Simulation summary

When a Cl atom (in C2H6ClSi; bonded to Si, and to Hf of the surface) of reacted SiMe2Cl2 (split into C2H6ClSi (on Hf and O) and Cl (on Hf)) on hydroxylated m-HfO₂(-111) with terminal and bridging OH coverages of 2.3 and 2.3 nm⁻² (adsorbed at an areal density of 0.76/nm²) is calculated with HSE06 ΔSCF on r2SCAN+rVV10 geometries (remark: its lab check passed, but had no case like this; other products may be lower), the Cl 2p3/2 binding energy (referenced to the vacuum level of the adsorbate-free surface, calibrated to one measured line) is 204.79 eV. When a Cl atom (in Cl3HMoO2; bonded to Mo; accepting 2 H bonds from O; one of 2 alike) of the adsorbed product of the step O-MoCl4* + H2O2 → O-MoCl3(OOH)* + HCl (earlier: MoCl5 binds at O-H and loses Cl as HCl) on hydroxylated α-cristobalite SiO₂(101) (single silanols, 4.9 OH/nm²) (adsorbed at an areal density of 0.61/nm²) is calculated with r2SCAN ΔSCF on r2SCAN+rVV10 geometries (remark: its lab check passed, but had no case like this; the product may have lower forms), the Cl 2p3/2 binding energy (referenced to the vacuum level of the adsorbate-free surface, calibrated to one measured line) is 204.60 eV. When a Cl atom (in Cl2HSi; bonded to Si; Cl-Si 2.11 Å) of reacted SiHCl3 (split into Cl2HSi (on O) and Cl (on In)) on clean (111) facet of bixbyite-structured In₂O₃ (adsorbed at an areal density of 0.56/nm²) is calculated with HSE06 ΔSCF on r2SCAN+rVV10 geometries (remark: its lab check passed, but had no case like this; other products may be lower), the Cl 2p3/2 binding energy (referenced to the vacuum level of the adsorbate-free surface, calibrated to one measured line) is 205.77 eV. When a Cl atom (bonded to 3 Co of the surface; one of 2 alike) of the adsorbed product of the step SiH2Cl* → SiH2* + Cl* (earlier: SiH2Cl2 dissociates at its bond to Cl) on bare Co(0001) (coverage 1.19 per nm²) is calculated with PBEsol ΔSCF on r2SCAN+rVV10 geometries (remark: its lab check passed, but had no case like this; the product may have lower forms), the Cl 2p3/2 core-level binding energy (CLBE, Fermi-level reference, aligned to one measured peak) is 198.67 eV.